* BaMnS3 (space group P6_3/mmc, #194), spins alternating (0001) planes: r²SCAN largest on-site spin moment 3.125 μB